Crystal & Symmetry & Functional & Formation enthalpy [eV per atom] \\
\hline
Y$_{4}$Cd$_{2}$MgZnAs$_{4}$O$_{4}$ & I-42m, tetragonal & DFT (r2SCAN) & -2.02 \\